Computed values

RuRh4Al5 [P4/mmm], (101) surface, 5.8 Å film / optPBE-vdW / density of states within about 0.2 eV of the Fermi energy: 0.618 states/eV per atom
Y6BSe3S2 [C2/m], (010) surface, 17.6 Å film / HSE / density of states within about 0.2 eV of the Fermi energy: 0.333 states/eV per atom
intermetallic Ti3PdAl2 [Cmmm] / HSE / density of states within about 0.2 eV of the Fermi energy: 0.679 states/eV per atom
iron aluminum boride Fe3Al2B2 [Cmmm], (100) face, 4.3 Å thick film / HSE12 / density of states within about 0.2 eV of the Fermi energy: 0.152 states/eV per atom / spin polarization near EF: 11.50 % / maximum local spin moment: 3.296 Bohr magnetons
intermetallic Zr2FeIn, (110)-oriented film, around 9 Å in thickness, indices relative to the ordered structure's axes / r²SCAN / density of states within about 0.2 eV of the Fermi energy: 0.590 states/eV per atom / spin polarization near EF: 10.51 % / maximum local spin moment: 2.088 Bohr magnetons
intermetallic CoAu2Zn5 (100) surface [I4/mmm], 3.9 Å thick film / GGA-PBEsol / density of states within about 0.2 eV of the Fermi energy: 0.423 states/eV per atom
intermetallic Hf4IrAu (110) surface [P4/mmm], 4.6 Å thick film / r²SCAN / density of states within about 0.2 eV of the Fermi energy: 0.951 states/eV per atom
intermetallic Ti4Ag3 (110) surface [I4/mmm], 4.1 Å thick film / GGA-PBEsol / density of states within about 0.2 eV of the Fermi energy: 1.355 states/eV per atom
intermetallic Ti2MoFe (110) surface [P4/mmm], 4.3 Å thick film / GGA-PBEsol / density of states within about 0.2 eV of the Fermi energy: 1.147 states/eV per atom
barium iridium oxide Ba2IrO4 [I4/mmm] / LDA / density of states within about 0.2 eV of the Fermi energy: 0.538 states/eV per atom
Co2Ge [P4/nmm], (001) surface, 17.5 Å film / r2SCAN+rVV10 / density of states within about 0.2 eV of the Fermi energy: 0.722 states/eV per atom / spin polarization near EF: -39.05 % / maximum local spin moment: 1.628 Bohr magnetons
nickel bismuth selenide NiBiSe, (001)-oriented film, approximately 9 Å thick, with As on the outermost Bi sites / BEEF-vdW / density of states within about 0.2 eV of the Fermi energy: 0.549 states/eV per atom
intermetallic Pt5Sn (100) surface [C2/m], 8.3 Å thick film / GGA-PBEsol / density of states within about 0.2 eV of the Fermi energy: 1.036 states/eV per atom
intermetallic TaMo5 (11-20) surface [P-3m1], 6.7 Å thick film / GGA-PBEsol (remark: doubtful) / density of states within about 0.2 eV of the Fermi energy: 0.988 states/eV per atom
Sc5ZrIn4 [P4/mmm], (110) surface, 4.6 Å film / LDA / density of states within about 0.2 eV of the Fermi energy: 1.381 states/eV per atom
ruthenium boride RuB, (10-10)-oriented film, approximately 12 Å thick, with C on the outermost B sites / GGA-PBEsol / density of states within about 0.2 eV of the Fermi energy: 0.350 states/eV per atom
magnesium yttrium carbide Mg2Y6C [C2/m], (001) face, 11.4 Å thick film / r²SCAN / density of states within about 0.2 eV of the Fermi energy: 1.482 states/eV per atom
zirconium tantalum carbide ZrTa2C [Cmmm], (100) face, 9.6 Å thick film / r²SCAN / density of states within about 0.2 eV of the Fermi energy: 0.638 states/eV per atom
yttrium cobalt silicide YCo2Si2 [I4/mmm], (100) face, 5.7 Å thick film / MS-B86bl / density of states within about 0.2 eV of the Fermi energy: 0.806 states/eV per atom
titanium vanadium molybdenum nitride TiVMo2N4 [P3m1], (11-20) face, 7.0 Å thick film / r²SCAN / density of states within about 0.2 eV of the Fermi energy: 0.467 states/eV per atom
intermetallic MoPd3 (11-20) surface [R-3m], 11.0 Å thick film / r²SCAN / density of states within about 0.2 eV of the Fermi energy: 0.923 states/eV per atom
intermetallic NbMo4, (010)-oriented film, ≈9-Å-thick layer, film plane {110} in the underlying cubic frame / GGA-PBEsol / density of states within about 0.2 eV of the Fermi energy: 0.858 states/eV per atom
intermetallic Pd4Cu5 (110) surface [I4/mmm], 5.7 Å thick film / r2SCAN+rVV10 (remark: doubtful) / density of states within about 0.2 eV of the Fermi energy: 0.470 states/eV per atom
tetragonal YC2 / GGA-PBEsol / density of states within about 0.2 eV of the Fermi energy: 0.248 states/eV per atom / average electron speed at the Fermi level: 9.517 10⁵ m/s